Crystal  Symmetry  Case  Functional  Remark  Result
BaMgTe<sub>2</sub>  P4/mmm  -  DFT (PBEsol)  -  volume 35.4 Å³ per atom
SO<sub>3</sub>  P2<sub>1</sub>/c  +3% biaxial strain in the (001) plane  DD-RSH-CAM  -  theoretical smallest direct gap 10.76 eV; median energy of the optical transitions 16.82 eV
CrHfCN  Imma  -  hybrid DFT (HSE06)  -  net magnetic moment 0.70 μB per atom
WMoS<sub>3</sub>Se  -  two-dimensional (2D) nanosheet, +2% uniaxial strain in its plane, at right angles to a shortest lattice vector  DFT (r2SCAN)  -  mean electron effective mass 0.37 electron masses
Sc<sub>3</sub>BiN  Pm-3m  -  hybrid DFT (HSE06)  -  lowest optical phonon at the zone centre (negative if imaginary) 133.7 cm⁻¹
In<sub>5</sub>AlP<sub>5</sub>Sb  Pmm2  -  DFT (r2SCAN)  -  density 4.650 g/cm³; mean distance to the nearest neighbour 2.545 Å; lattice constant a 4.197 Å; lattice constant b 4.197 Å; lattice constant c 17.79 Å; mean distance from the Al site to its 4 nearest neighbours 2.427 Å
Ir<sub>2</sub>NbVO<sub>8</sub>  Pmmm  -  PET-OMat-S (machine-learned potential)  -  shear modulus (Hill average) 84.77 GPa; Young's modulus (Hill average) 226.2 GPa; Poisson's ratio (Hill average) 0.334; longitudinal speed of sound in a polycrystal 6.481 km/s; transverse speed of sound in a polycrystal 3.235 km/s; elastic Debye temperature 482.8 K
NaGaBi  C2/m  +1.2% shear strain between [100] and [010]  DFT (r2SCAN)  doubtful: the cell may not be fully relaxed  shear stress 0.018 GPa
U<sub>3</sub>ReO<sub>12</sub>  Im-3m  +0.75% biaxial strain in the (110) plane  DFT (r2SCAN)  -  net magnetic moment 0.06 μB per atom
In<sub>2</sub>H<sub>2</sub>FBr<sub>3</sub>  P3m1  -  DFT (LDA)  doubtful: it includes the strain energy of another functional's geometry  formation energy -0.79 eV per atom
SiO2  P21/c  -0.75% biaxial strain in the (100) plane  DFT (r2SCAN)  -  hole mass (harmonic mean over directions) 2.481 m_e; energy relative to the unstrained cell -0.028 meV/atom; mean in-plane stress, positive in tension -0.277 GPa
C<sub>3</sub>H<sub>12</sub>AlN  R3m  +2.4% biaxial strain in the (11-20) plane  DFT (LDA)  -  mean electron effective mass 1.81 electron masses